Calculated properties

a-SiO2 functionalized with OH at 4.1 groups/nm², C atom (in C2H5Al; bonded to 3 H and C) of the adsorbed product of the step O-H* + O-AlEt2* → (O)2AlEt* + C2H6 (earlier: AlEt3 monomer binds at O-H and loses Et as C2H6), coverage 0.69 per nm²
functional: PBEsol ΔSCF on r²SCAN+rVV10 geometries
remark: not checked against measurements; one small patch, and a learned potential made the glass; the surface is metastable, as it has a lower form; the product may have lower forms
C 1s core-level shift with respect to C bound to 3 H and one C in gas-phase triethylaluminum: 0.17 eV

substitutional Pb on the W site in freestanding 2H-WS2 monolayer
functional: r²SCAN+rVV10
remark: the same atoms are lower as another defect; a lower bound, as the guest's own compounds aren't counted; not checked against measurements
neutral defect formation energy (W-rich, Pb from fcc Pb): 6.85 eV
neutral defect formation energy (S-rich, Pb from fcc Pb): 4.30 eV

thermal ALD of Ru on Ru(10-15) from Ru(2,3-dimethylbutadiene)(CO)3, followed by N2H4, doses: 10 Pa for 2 s then 100 Pa for 10 s, with 5 s purges, dmbd: 2,3-dimethylbutadiene
functional: a mean-field microkinetic model on RPBE//rev-vdW-DF2 (worse than guessing on published processes)
remark: this model missed its lab check; every site acts as a step edge in the model; the model has no sink for the precursor's carbon, so any that stays limits growth; no sign that the precursor is stable; near this end, growth that counts as self-limited may still rise with the dose
high-temperature end of the ALD window for a scan from 50 to 400 °C: 400 °C

wurtzite GaN [P63mc], La on Ga's site, neutral
functional: DFT-PBEsol
remark: from a small supercell, whose images affect the defect strongly
on-site IFC of La (softest axis): 16.4 eV/Å²
middle eigenvalue of the on-site force-constant matrix of La: 17.2 eV/Å²
on-site IFC of La (stiffest axis): 17.2 eV/Å²

dissociation of adsorbed SiBrCH3 into SiCH3* and Br* on Si-terminated t-MoSi2(112) (tetragonal)
functional: harmonic transition-state theory on RPBE//rev-vdW-DF2
remark: the surface itself rearranges
lg(k_rev/s⁻¹) at 300 °C, site-normalised, unit coverages: 6.5

niobium tin carbide MAX phase [P6_3/mmc], (0001) top surface, current along [11-20], single crystal with fully diffuse surfaces
functional: r²SCAN + a Boltzmann size-effect model
remark: not checked against measurements; its bulk resistivity comes from a calculation that missed its lab check
square-wire resistivity at 295 K and 5 nm linewidth: 31.0 micro-ohm cm
square-wire resistivity at 295 K and 10 nm linewidth: 22.1 micro-ohm cm
square-wire resistivity at 295 K and 20 nm linewidth: 17.8 micro-ohm cm

NH3 adsorbed on Mo(110) precovered with 1.7 PhEt per nm², 1.75 nm² cell, PhEt: ethylbenzene
functional: rev-vdW-DF2
remark: the search may have missed a lower arrangement of the layer
d_min(N–Mo), adsorbate N to surface Mo: 2.31 angstrom
d_max(N-H) within the adsorbate: 1.03 angstrom

neutral S atom interacting with a neutral Rh atom in vacuum, lowest electronic state found
functional: scalar-relativistic r²SCAN
highest occupied orbital eigenvalue εH at 1.2 Å: -5.03 eV
highest occupied orbital eigenvalue εH at 1.3 Å: -4.89 eV
highest occupied orbital eigenvalue εH at 1.4 Å: -4.86 eV
highest occupied orbital eigenvalue εH at 1.5 Å: -4.92 eV
highest occupied orbital eigenvalue εH at 1.6 Å: -5.03 eV
highest occupied orbital eigenvalue εH at 1.8 Å: -5.13 eV

surface-bound cyclo-CH2CH2CHCHCH on Si-terminated, (210)-oriented HfSi (unit cell with b < c < a)
functional: rev-vdW-DF2
sum of net atomic Bader charges over the adsorbate: -1.05 e
work function shift on adsorption at 1 adsorbate per 1.07 nm²: -0.40 eV
maximum harmonic vibrational wavenumber of the adsorbate: 3076 cm⁻¹

amorphous InGaZnO4, O atom (neighbours Ga at 1.87 Å (which has 4 O), Ga at 1.90 Å (4 O), In at 2.13 Å (5 O); 2.42 Å from the defect) at an O vacancy (charge +2; the missing O was bonded to 3 In and 1 Ga; nearest metals In at 2.2 Å, Ga at 2.4 Å, In at 2.4 Å, In at 2.6 Å and Ga at 3.4 Å)
functional: DFT-r2SCAN
remark: not checked against measurements; a learned potential made the glass; without the cell's charged background, about 0.2 eV higher per unit of positive charge; with the core hole its sign may differ
initial-state O 1s core-level shift (CLS) from the mean O binding energy in the defect-free film: 1.10 eV
initial-state ΔBE(O 1s) vs. the same atom without the defect: 0.66 eV

HfSiO4 (amorphous), reaction Hf-O + NH3 → Hf-NH2 + H-O of one molecule with one Hf-O bond, at one 2.11 Å bond picked as typical, with the attacked Hf bonded to 6 O, and the leaving O to 1 Si and 2 Hf at angles of 92° and 135° to the bond
functional: r²SCAN+rVV10
remark: a learned potential made the glass
zero-point contribution to the precursor-state energy (referenced to the gas-phase molecule and pristine glass): 0.18 eV

elemental silicon [Fd-3m], PKA on the Si sublattice, bonded to 4 Si, 144-atom cell at 0 K, kicked along [-0.46 -1 -0.53], 60° from pointing at a bonded neighbour, on a line that passes 0.8 Å from the Si atom 4.4 Å ahead
functional: r²SCAN molecular dynamics
remark: not checked against measurements; may be too low, as the damage wasn't relaxed; from the kinematics of one head-on collision with a free atom
kinematic threshold energy Eth of incident Xe ions for any lasting lattice damage: 21.5 eV
E_min of electrons to transfer Ed (any surviving defect): 141 keV

neutral He atom interacting with a neutral Ru atom in vacuum, lowest electronic state found, relative to the separate atoms
functional: scalar-relativistic r²SCAN
remark: not checked against measurements
interatomic potential energy U(r) at r = 2.2 Å: 0.278 eV
interatomic potential energy U(r) at r = 2.4 Å: 0.176 eV
interatomic potential energy U(r) at r = 2.6 Å: 0.112 eV
interatomic potential energy U(r) at r = 2.8 Å: 0.071 eV
interatomic potential energy U(r) at r = 3 Å: 0.044 eV

an isolated pair of neutral Co and Pb atoms, lowest electronic state found, head-on collision, by centre-of-mass energy
functional: scalar-relativistic Hartree-Fock
remark: not checked against measurements; lacks spin-orbit coupling, which matters here
r_min at 3 eV: 2.012 angstrom
r_min at 10 eV: 1.738 angstrom
r_min at 30 eV: 1.456 angstrom
r_min at 100 eV: 1.162 angstrom
r_min at 300 eV: 0.903 angstrom

Ge(110) covered with hydrogen except at the reacting site, band of the bend of GeH bonded to three Ge (2 modes per cell) at the reacting site before the step SiH3CH3(g) → SiH2CH3* + H* (at two bonded surface atoms (bare Ge and bare Ge)), 1.4 nm² cell
functional: r²SCAN+rVV10
intensity-weighted ⟨ν̃_harm⟩: 578 cm⁻¹
harmonic frequency with H replaced by D: 412 cm⁻¹

the reaction EtCpH* → (EtCp)* + H* on Al/Ir-terminated IrAl(110), EtCpH: 1-ethylcyclopentadiene
functional: harmonic transition-state theory on rev-vdW-DF2
remark: this method missed its lab check on barriers
log₁₀ of the forward rate constant kf (s⁻¹) at 200 °C: 4.0
log₁₀ of the forward rate constant kf (s⁻¹) at 300 °C: 5.6
log₁₀ of the forward rate constant kf (s⁻¹) at 400 °C: 6.7
lg(k_rev/s⁻¹) at 300 °C, site-normalised, unit coverages: 3.3
log10 of the reactive uptake coefficient per gas-surface collision at T = 300 °C: 0.0

alpha-aluminium oxide, nearest-neighbor Si_{Al}–V_{O} pair, in its lowest form at each charge
functional: DFT-r2SCAN
remark: not checked against measurements
relaxation volume of the defect with charge -2, electron chemical potential at the VBM: 12.6 Å3
ΔV_rel (q = -2, EF = EC): -3.3 Å3

clean Si(001)-(2×1) apart from the reaction site, reaction SiH2Cl* → SiH2* + Cl* (decomposition of an adsorbed fragment; the group's Cl moves to a surface Si atom that is three or more bonds from its site, and its Si atom bonds to a surface Si atom that is two bonds from its site) at the two atoms of one dimer (Si-SiH2Cl and Ge-Cl), 2.36 nm² cell
functional: rev-vdW-DF2//r²SCAN+rVV10
remark: r2SCAN+rVV10 missed its lab check on barriers; a lower path may exist; a state with two lone dangling bonds may have a lower, spin-polarized form
activation energy: 0.55 eV
reverse barrier height Eb,rev: 0.89 eV

t-zirconium oxide, Si_{Zr} center
functional: DD-RSH-CAM
remark: a charge may not be stable
(0/2−) charge transition level above the VBM: 6.39 eV
(0/2−) charge transition level below the CBM: 0.27 eV

the third transition state in the aqueous cleavage of the Ge-O bond of Ge(OH)2F-OGe(OH)3 (a cluster model of GeO2) by acid hydrolysis with H3O⁺, 3 further explicit waters, etchant at 1 mol/L, associative path; at this point: H transfer
functional: ωB97M-V/SMD//B3LYP-D4
Ge–O(leaving group) Wiberg bond index: 0.48
charge of the central Ge in Knizia's intrinsic atomic orbital scheme: 1.78 e
IAO charge on the leaving O: -0.87 e

amorphous In-Ga-Zn oxide (In:Ga:Zn = 1:1:2), O atom (bonded to 2 Ga and 1 Zn at 1.80 to 1.96 Å), defect-free, quenched sample 5
functional: HSE06 on r²SCAN geometries
remark: such values missed their lab check; a learned potential made the glass
¹⁷O quadrupole coupling constant (C_Q): 6.03 MHz

gaseous ZnH(NH2), name: amidohydridozinc
functional: ωB97M-V without VV10//ωB97X-D3(BJ)
μ_tot: 0.72 D

dissociative (e,2e) reaction of gas-phase HCOOH leading to neutral O2CH and the H⁺ ion, parent molecule: formic acid
functional: CCSD(T)//ωB97X-D3(BJ)
thermochemical threshold Eth(0 K): 18.43 eV

protonic defect bonded to O at the (100) 180° domain wall of ferroelectric orthorhombic Hf0.5Zr0.5O2 (space group Pca2₁), with the tetragonal pattern kept and the polar layers in register, cations ordered in planes that alternate along c, charge +1, defect at (0.25, 0.25, 0.25) of the non-polar parent's cell, 4-fold O site, one defect per 51 Å² of wall, wall moving with oxygen staying in its cation tetrahedron
functional: LDA on r²SCAN+rVV10 geometries
remark: not checked against measurements; the proton changes its anion as the wall passes; the fixed cell favours places midway through a step; depends on the cell's width; a lower path may be missing; a well on the path isn't counted; uncorrected for its images' field, which can attract the wall; the defect changes its form as the wall passes
ΔE‡ of the domain-wall step through the defect, easier direction: 0.311 eV
energy barrier for the DW to step through the point defect, hard direction of motion: 0.319 eV

TaBe3 [R-3m], r2SCAN structure
functional: LAK
Fermi velocity averaged over the Fermi surface: 5.17 ×10⁵ m/s

TiN(001)/amorphous SiO2/TiN(001) with an excess of 1.7 O atoms nm⁻², N atom (bonded to 1 Si at 1.74 Å and 4 Ti at 2.13 to 2.51 Å; 0.7 Å outside the electrode's outer plane) in a stack
functional: r²SCAN ΔSCF
remark: atoms' shifts narrowly missed their lab check; one small model of the interface
N 1s BE (vs. EF, calibrated to one measured line): 396.87 eV
N 1s binding energy shift relative to the average peak position in the electrode interior: -0.35 eV

aqueous conversion of [Ti(H3SiO4)(OH)5]²⁻ (octahedral, singlet, ligand bound by 1 O, protonated at O ×3) to [TiO(H3SiO4)(OH)3]²⁻ (square pyramidal, singlet, ligand bound by 1 O, protonated at O ×3), balanced by liquid water; ligand, in any protonation state: silicate
functional: ωB97M-V/SMD//B3LYP-D4 with no outer waters
remark: not checked against measurements
change in standard Gibbs free energy at 25 °C: -17.9 kJ/mol

Zn2SiO4 (amorphous), reaction Si-O + HF → Si-F + H-O of one molecule with one Si-O bond, at one 1.63 Å bond picked as typical, with the attacked Si bonded to 4 O, and the leaving O to 1 Si and 2 Zn at angles of 122° and 129° to the bond
functional: PBE0-D3(BJ) on r²SCAN+rVV10 geometries
remark: barely checked against measurements; a learned potential made the glass; other bonds change too; probably about 0.2 eV too low, to judge by coupled cluster on molecules; the search is unsure in glasses with a metal; a higher saddle may lie on the way
saddle-point energy (isolated molecule + pristine glass taken as zero): 1.49 eV

the aqueous cleavage of the Si-Ge bond of Si(OSiH3)3-GeH3 (a cluster model of SiGe under its native oxide) by HF, 3 further explicit waters, etchant at 1 mol/L, associative path
functional: ωB97M-V/SMD//B3LYP-D4
remark: this method missed its lab check
electronic energy of the entrance-channel complex relative to the separated-reactant asymptote: -26.6 kJ/mol
electronic energy ΔE of transition state 1 (hydrogen transfer and Si–F bond formation) referenced to the free reactants: -10.5 kJ/mol
electronic energy of the first intermediate (adduct) relative to the separated reactants: -16.3 kJ/mol
electronic energy of TS2 (Si-Ge bond cleavage) relative to the separated reactants: 13.1 kJ/mol
electronic energy of the third saddle point (H transfer) relative to the separated-reactant limit: -15.8 kJ/mol
ΔE_elec of the product complex vs. separated reactants: -136.4 kJ/mol

gaseous TaF2Cl3, name: trichlorodifluorotantalum
functional: binary-encounter-Bethe (BEB) theory on Hartree-Fock orbitals with an ωB97M-V threshold
remark: not checked against measurements; Hartree-Fock's electronic state may differ from DFT's
total electron impact ionisation cross-section at 200 eV: 11.0 Å²
total electron impact ionisation cross-section at 500 eV: 6.69 Å²
total electron impact ionisation cross-section at 1000 eV: 4.13 Å²

gaseous In(acac), name: (acetylacetonato)indium
functional: r²SCAN-D4//ωB97X-D3(BJ)
remark: not checked against measurements; the ion is at best metastable
adiabatic EA: 0.17 eV
vertical detachment energy (VDE) of the anion: 0.46 eV

Si3Ge (space group P-4m2) in which In replaces 1.56% of the Ge atoms (1.9×10²⁰ cm⁻³), ordered alloy, periodic array of neutral dopants, at the undoped r2SCAN lattice, no spin-orbit coupling
functional: TASK on r²SCAN geometries
remark: not checked against measurements
Fermi energy measured down from the top of the valence band in the dopant-free host with as many holes and a uniform neutralizing background: 0.138 eV